Simulation summary

Th3C4As (I222) was studied in r²SCAN+rVV10, where its magnetic moment equals 0.00 μB/atom. HfTaCo3Ga (Cmc2_1) was studied in DFT (r2SCAN), where its volume equals 13.7 Å³/atom. Within G0W0 from r²SCAN, In3O4F (P-3) is found to have a calculated band gap by G0W0 of 3.08 eV. Within DFT (r2SCAN), Hf6Zn6N (Fd-3m) (remark: the magnetic order is undecided) is found to have a largest atomic moment of 0.07 μB, a magnetisation of 0.07 T, a size of the spin polarisation at Fermi level of 22 % and a lead of parallel spins over the best other order of 2 meV per magnetic atom. Experiment gives LaAl4 (tetragonal, I4/mmm) a density of 4.08 g/cm³ (X-ray density). Within DFT (r2SCAN), LaAl4 (Imma) is found to have a density of 3.93 g/cm³, an energy above competing phases of 43 meV/atom, a cohesive energy of 4.00 eV/atom and a states at Fermi level of 0.30 per eV per atom. Within hybrid DFT (HSE06), NaInGe2O6 pyroxene is found to have a calculated least direct gap of 4.60 eV, a density of 4.95 g/cm³ and an energy above competing phases of -16 meV/atom. Within DFT (r2SCAN), a (10-12) slab of Nb14CrB30 (P6/mmm) is found to have a surface energy of 2.52 J/m2. CuGe6Te7 (P-1) was studied in r²SCAN+rVV10, where its formation energy equals -0.04 eV/atom. Within optB86b-vdW, W4Mo3As14Te14 (P3) is found to have a magnetic moment of 0.00 μB/atom. Li3InN2 (Ia-3) was studied in G0W0 from r²SCAN (with r²SCAN's spin-orbit coupling added), where its calculated least direct gap by G0W0 with spin-orbit coupling equals 2.55 eV and its calculated excess of the least direct gap over the band gap by G0W0 with spin-orbit coupling equals 0.00 eV. Within r²SCAN+rVV10, La3GaSe6 (Cmc21) is found to have a volume of 29.2 Å³/atom. Within hybrid DFT (HSE06), B7C2N7 (Cm) is found to have a calculated band gap of 2.69 eV. Within r²SCAN+rVV10, Co4GaGeAs2 (Pm) is found to have a density of 8.50 g/cm³, an energy above competing phases of 42 meV/atom, a cohesive energy of 4.31 eV/atom and a states at Fermi level of 0.23 per eV per atom. Within revTPSS, Ni3GaGe2Si3 (Imm2) is found to have a calculated band gap of 0.00 eV. AlF3 (Fd-3m) was studied in an optimally tuned hybrid (PBE-based), where its calculated excess of the least direct gap over the band gap, by the optimally tuned hybrid equals 0.42 eV, its tuned share of exact exchange at short range equals 49.4 % and its spread of the Wannier function that it's tuned on equals 0.53 Å². Within DFT (r2SCAN), a (0001) slab of Gd3InO6 (R-3) (remark: may be polar) is found to have a surface energy of 1.36 J/m2. Within hybrid DFT (HSE06), Cu2CdGaO4 (I-42m) is found to have a calculated band gap of 0.00 eV. Within hybrid DFT (HSE06), Ag5Hg2In5(SO4)12 (P2) is found to have a magnetic moment of 0.00 μB/atom. Ra2GeO4 (C2/m) was studied in hybrid DFT (HSE06), where its calculated band gap equals 4.88 eV. Within DFT (r2SCAN), Nb2CoAl3 (R-3m) is found to have a largest atomic moment of 1.19 μB, a magnetisation of 0.00 T, a size of the spin polarisation at Fermi level of 0.00 % and a lead of parallel spins over the best other order of -32 meV per magnetic atom. BaV2O6 (barium metavanadate) (C222) was studied in DFT (r2SCAN), where its volume equals 15.8 Å³/atom. Within r²SCAN+rVV10, CsTi21AlSn6Bi4 (Amm2) is found to have a calculated band gap of 0.00 eV. Within DFT (r2SCAN), the v_Mg^0 defect in RbMgBi (P4/nmm) (Mg-rich) is found to have a formation energy of 2.46 eV. Pr2HfS5 (Pnma) was studied in DFT (r2SCAN), where its volume equals 21.7 Å³/atom.